First-principles data

a-InGaZnO4 at a low density of 4.75 g/cm³, In atom (neighbours O at 2.04, 2.08, 2.19 and 2.28 Å; nearest metal Ga at 2.83 Å; 1.82 Å from the defect) with the most spin in its sphere at an O vacancy (charge +1; the missing O was bonded to 2 In and 1 Ga; nearest metals In at 1.8 Å, Ga at 2.0 Å, Zn at 3.0 Å, In at 3.1 Å and Ga at 3.4 Å) / r2SCAN (remark: not checked against measurements; a learned potential made the glass; this method's Ga and In couplings were 30 to 70% too small in two measured radicals; the isotropic part lacks core polarization; this form is never the stable one in HSE06) / isotropic hyperfine constant A_iso of ¹¹⁵In: 1826 MHz / principal ¹¹⁵In hyperfine coupling constant of least magnitude: 1740 MHz / principal value of A(¹¹⁵In) with the second-largest magnitude: 1746 MHz / principal value of A(¹¹⁵In) with the largest magnitude: 1993 MHz
amorphous In-Zn oxide (In:Zn = 1:5), In atom (neighbours O at 2.10, 2.11, 2.18, 2.22 and 2.34 Å; nearest metal Zn at 3.01 Å; 6.63 Å from the defect) at an O vacancy (charge +1; the missing O was bonded to 2 In and 2 Zn; nearest metals Zn at 2.0 Å, In at 2.3 Å, Zn at 2.5 Å, In at 2.9 Å and Zn at 3.3 Å) / HSE06 on r²SCAN geometries (remark: not checked against measurements; a learned potential made the glass; it may ionize in a larger cell; this method's Ga and In couplings were 30 to 70% too small in two measured radicals; the isotropic part lacks core polarization; this form is never the stable one in HSE06) / isotropic hyperfine constant A_iso of ¹¹⁵In: 86.0 MHz / principal ¹¹⁵In hyperfine coupling constant of least magnitude: 86.0 MHz / principal value of A(¹¹⁵In) with the second-largest magnitude: 86.0 MHz / principal value of A(¹¹⁵In) with the largest magnitude: 87.0 MHz
amorphous In-Ga-Zn-O (In:Ga:Zn = 5:1:6), In atom (neighbours O at 2.08, 2.11, 2.12, 2.23 and 2.23 Å; nearest metal Zn at 2.92 Å; 4.81 Å from the defect) at an O vacancy (charge +1; the missing O was bonded to 2 In, 1 Ga and 1 Zn; nearest metals Ga at 1.8 Å, In at 2.0 Å, Zn at 2.4 Å, In at 2.7 Å and In at 3.6 Å) / r2SCAN (remark: not checked against measurements; a learned potential made the glass; this method's Ga and In couplings were 30 to 70% too small in two measured radicals; the isotropic part lacks core polarization; this form is never the stable one in HSE06) / isotropic hyperfine constant A_iso of ¹¹⁵In: 69.6 MHz / principal ¹¹⁵In hyperfine coupling constant of least magnitude: 66.3 MHz / principal value of A(¹¹⁵In) with the second-largest magnitude: 66.6 MHz / principal value of A(¹¹⁵In) with the largest magnitude: 76.0 MHz
amorphous In-Ga-Zn oxide (In:Ga:Zn = 2:3:1), In atom (neighbours O at 2.03, 2.07, 2.09, 2.21 and 2.28 Å; nearest metal Zn at 2.93 Å; 2.31 Å from the defect) at an O vacancy (charge +1; the missing O was bonded to 1 In and 2 Ga; nearest metals Ga at 1.8 Å, Ga at 2.0 Å, In at 2.3 Å, Ga at 3.4 Å and Zn at 3.6 Å) / HSE06 on r²SCAN geometries (remark: not checked against measurements; a learned potential made the glass; this method's Ga and In couplings were 30 to 70% too small in two measured radicals; the isotropic part lacks core polarization; this form is never the stable one in HSE06) / isotropic hyperfine constant A_iso of ¹¹⁵In: 146 MHz / principal ¹¹⁵In hyperfine coupling constant of least magnitude: 139 MHz / principal value of A(¹¹⁵In) with the second-largest magnitude: 139 MHz / principal value of A(¹¹⁵In) with the largest magnitude: 159 MHz
amorphous In-Ga-Zn oxide (In:Ga:Zn = 1:2:1), In atom (neighbours O at 2.08, 2.14, 2.26 and 2.32 Å; H at 2.01 Å; nearest metal Ga at 2.96 Å; 2.01 Å from the defect) at an O vacancy holding one H (charge 0; as H on metal; the missing O was bonded to 1 In, 1 Ga and 1 Zn; nearest metals Ga at 1.8 Å, In at 2.1 Å, Zn at 2.5 Å, Ga at 2.9 Å and Zn at 3.1 Å) / LAK on r²SCAN geometries (remark: not checked against measurements; a learned potential made the glass; it may ionize in a larger cell; the isotropic part lacks core polarization; this form is never the stable one in HSE06) / isotropic hyperfine constant A_iso of ¹¹⁵In: 2015 MHz / principal ¹¹⁵In hyperfine coupling constant of least magnitude: 1964 MHz / principal value of A(¹¹⁵In) with the second-largest magnitude: 1968 MHz / principal value of A(¹¹⁵In) with the largest magnitude: 2115 MHz
amorphous In-Ga-Zn-O (In:Ga:Zn = 1:1:2), In atom (neighbours O at 2.13, 2.16, 2.18, 2.18 and 2.23 Å; nearest metal Zn at 2.92 Å; 2.5 Å from the defect) at an O vacancy (charge +1; the missing O was bonded to 2 In and 2 Zn; nearest metals In at 2.0 Å, Zn at 2.0 Å, In at 2.5 Å, Zn at 2.6 Å and Zn at 3.5 Å) / HSE06 on r²SCAN geometries (remark: not checked against measurements; a learned potential made the glass; this method's Ga and In couplings were 30 to 70% too small in two measured radicals; the isotropic part lacks core polarization; this form is never the stable one in HSE06) / isotropic hyperfine constant A_iso of ¹¹⁵In: -20.4 MHz / principal ¹¹⁵In hyperfine coupling constant of least magnitude: -18.2 MHz / principal value of A(¹¹⁵In) with the second-largest magnitude: -21.2 MHz / principal value of A(¹¹⁵In) with the largest magnitude: -21.8 MHz
non-crystalline In-Ga oxide of metal composition In:Ga = 1:1, In atom (neighbours O at 2.09, 2.14, 2.18, 2.19, 2.28 and 2.35 Å; nearest metal Ga at 3.02 Å; 5.27 Å from the defect) at an O vacancy (charge +1; the missing O was bonded to 3 In; nearest metals In at 2.0 Å, In at 2.1 Å, In at 2.5 Å, Ga at 3.4 Å and In at 3.4 Å) / r2SCAN (remark: not checked against measurements; a learned potential made the glass; this method's Ga and In couplings were 30 to 70% too small in two measured radicals; the isotropic part lacks core polarization; this form is never the stable one in HSE06) / isotropic hyperfine constant A_iso of ¹¹⁵In: 39.5 MHz / principal ¹¹⁵In hyperfine coupling constant of least magnitude: 38.7 MHz / principal value of A(¹¹⁵In) with the second-largest magnitude: 38.9 MHz / principal value of A(¹¹⁵In) with the largest magnitude: 41.0 MHz